DFT results

When monoclinic Cu2Ga2SeSTe2 in C2, No. 5 is calculated with r²SCAN, the calculated band gap is 0.61 eV.
When hexagonal Mg4IrPdIn2 in P-6m2, No. 187 is calculated with HSE, the calculated band gap is 0.00 eV.
When trigonal SrInGeH in P3m1, No. 156 (with the lattice vectors of SrInSnH) is calculated with evGW0@r²SCAN, the calculated band gap is 0.45 eV.
When Ca2Pb3O8 in C2/m is calculated with r²SCAN, the calculated band gap is 1.64 eV.
We ran DD-RSH-CAM+SOC on monoclinic Sn3S2BrCl in Cm, No. 8 and found that its calculated band gap is 1.15 eV.
When tetragonal NaYF4 (sodium yttrium fluoride) in P4/mmm, No. 123 is calculated with GW (G0W0@r²SCAN), the calculated band gap is 10.79 eV.
We ran HSE on orthorhombic SnTaGe2 in Pmc2_1, No. 26 and found that its calculated band gap is 0.00 eV.
When Pb6S5 in C2/m (-1% biaxial strain in the (001) plane) is calculated with revTPSS, the calculated band gap is 0.00 eV.
We ran vdW-DF3-opt1 on tetragonal Sr2Ir2GaGe in P4mm, No. 99 and found that its calculated band gap is 0.00 eV.
When rhombohedral Ir4Fe in R-3m, No. 166 is calculated with r²SCAN, the calculated band gap is 0.00 eV.
When 1T-vanadium diselenide ((0001) biaxial strain, ε = -0.8%) is calculated with SCAN, the calculated band gap is 0.00 eV.
We ran WC on trigonal Cs2HfF6 (cesium hexafluorohafnate) in P-3m1, No. 164 and found that its calculated band gap is 7.41 eV.
When trigonal SrLaAg2Bi2 in P-3m1, No. 164 is calculated with HSE, the calculated band gap is 0.00 eV.
When rhombohedral In4NP3 in R3m, No. 160 ((0001) biaxial strain, ε = +1%) is calculated with r²SCAN, the calculated band gap is 0.00 eV.
When rhombohedral CaBiO3 in R3, No. 146 (external pressure of 5 GPa) is calculated with HSE, the calculated band gap is 3.23 eV.
We ran HISS on LaRh2PtB in P4/mmm and found that its calculated band gap is 0.00 eV.